[r2SCAN ΔSCF on r2SCAN+rVV10 geometries] Si0.5Ge0.5(100)-(2×1) with the dangling bond of every dimer atom saturated by one H, C atom (in C9H24HfN3; bonded to 3 H and C; one of 3 alike) of the adsorbed product of the step Si-H* + Hf(NEtMe)4 → Si-Hf(NEtMe)3* + HNEtMe, coverage 0.82 per nm² (remark: not checked against measurements; one random arrangement of the alloy; the product may have lower forms): C 1s BE shift referenced to C attached to 3 H and one C in TEMAHf vapor = -0.25 eV, initial-state part of the C 1s shift (relative to C bonded to 3 H and C in gaseous Hf(NEtMe)4) = 0.85 eV, final-state (screening) part of the C 1s shift (relative to C bonded to 3 H and C in gaseous Hf(NEtMe)4) = -1.10 eV
[ωB97X-D3(BJ)] gaseous PtMe3⁻, singlet, anion of: trimethylplatinum: ZPE correction = 2.862 eV
[r2SCAN+rVV10] wurtzite GaN co-doped with Zn (16.7% of cation sites) and Zr (16.7% of cation sites), (0001) film at +2% biaxial strain, one quasi-random Ga32Zn8Zr8N48 cell (remark: not checked against measurements): cell length a = 3.332 Å, cell parameter c = 5.122 Å
[transition-state theory on rev-vdW-DF2//r2SCAN+rVV10] H-passivated Si(001)-(2×1), reaction GeH2(g) + H* → GeH3* (insertion in a surface bond) at a surface Si atom, 2.36 nm² cell (remark: not checked against measurements): common logarithm of the rate constant in s⁻¹ for the adsorbed reactant to cross the barrier at 400 °C = 11.8, common logarithm of the rate constant in s⁻¹ for the adsorbed reactant to cross the barrier at 600 °C = 12.3
[PBEsol + non-self-consistent spin-orbit coupling on rescaled r2SCAN geometries] ruthenium aluminide (RuAl) (space group No. 221), freestanding 1.81 nm thick membrane with (111) surface orientation, made, 21 atomic layers, both faces Al-terminated, 300 K, current along [10-1] (remark: not checked against measurements): width-normalised Sharvin conductance GSh/W = 18.0 G₀/nm, area-normalized ballistic conductance = 0.775 ×10¹⁵ S/m², ballistic G/A as a fraction of the bulk value = 0.580, conductivity normalised by its bulk value at the same constant τ = 0.315
[r2SCAN on r2SCAN+rVV10 geometries] a-In2O3, reaction In-O + H2O → In-OH + H-O of one molecule with one In-O bond, lowest found in a search over such bonds (remark: the same calculation in r2SCAN+rVV10 missed its lab check on reaction energies; a learned potential made the glass; the search is unsure in glasses with a metal; the attacked bond doesn't fully break): energy of the product minus that of the free molecule plus the empty glass = -0.41 eV
[DFT-HSE06] β-Si3N4 (space group P63/m), N on Si's site, charge -2, spin 1/2, about C1 symmetry, nucleus: Si with 4 N at 1.71 to 1.74 Å, 2.52 Å from the atom with the most spin (remark: the isotropic part lacks core polarization): smallest-magnitude principal value of the ²⁹Si hyperfine tensor = -46.1 MHz, ²⁹Si A-tensor principal component of second-largest magnitude = -46.9 MHz, ²⁹Si principal hyperfine coupling constant of largest magnitude = -56.7 MHz
[r2SCAN ΔSCF] amorphous InGaZnO4, In atom (with a share of the trapped electrons; neighbours O at 2.10, 2.18 and 2.29 Å; nearest metal Ga at 2.64 Å; 1.36 Å from the defect) at an O vacancy (charge 0; the missing O was bonded to 1 In, 1 Ga and 1 Zn; nearest metals In at 1.4 Å, Ga at 1.6 Å, Zn at 2.3 Å, Zn at 2.8 Å and Zn at 3.0 Å) (remark: not checked against measurements; a learned potential made the glass): In 3d XPS binding energy shift vs. the mean over In atoms in the defect-free film = 0.17 eV